Simulation summary

Task: estimate the r2SCAN result for the (10-10) face of ScNiSn (space group P-62m, No. 189) (Sc termination above Ni).
Answer: direction-averaged surface stress (tensile positive) 1.9 N/m

Task: estimate the r2SCAN result for the (100) surface of LaRh5Si2 (space group Immm) (ending in LaRh5Si2 over LaRh5Si2).
Answer: specific surface energy 1.87 J/m²